Crystal  Symmetry  Case  Theory  Result
tetragonal BeZnTe2  P-4m2, no. 115  -  phonons at Γ and the response to a field (r²SCAN+rVV10)  AMSET input static dielectric constant ε_0 9.3; polar phonon effective energy ħω_eff 32 meV
1:2 ordered perovskite barium magnesium tantalum oxide  -  -  r²SCANh  computed bandgap energy 4.74 eV
hexagonal Na3Y3B4O12 (0001) surface  P63mc, no. 186  -  r²SCAN+rVV10  surface energy 1.24 J m⁻²
monoclinic WNbTa3  C2/m, no. 12  -  Eliashberg theory (on r²SCAN's linear response, with PBEsol's spin-orbit correction)  r2SCAN electronic specific heat coefficient γ, including any spin-orbit correction 22.82 mJ/(mol K²); anisotropic Eliashberg Tc with the r2SCAN functional (incl. SOC correction, if any) 5.4 K; λ_ep 0.77; isotropic Migdal–Eliashberg critical temperature 5.2 K; relative spread of the superconducting gap over the Fermi surface (r2SCAN, with any SOC correction) 26 %; clean-limit λ_L (r2SCAN, SOC-corrected where applicable) 46 nm
MgGeAs2  I-42d  temperature: 900, carriers: electrons, doping: 19  r2SCAN  Fröhlich scattering rate for electrons in the pristine material at 900 K 54.3 per ps; electron deformation potential 5.6 eV; high-frequency dielectric constant ε_∞ used in the AMSET calculation 9.9
ZrTiInN  P-3m1  (10-11) surface  r2SCAN  WF 3.89 eV
tetragonal Ti4HfN4 (310) surface  I4/m, no. 87  -  r2SCAN  WF 3.02 eV
tetragonal Ga2SbP  I-42d, no. 122  -  HSE06  computed bandgap energy 1.60 eV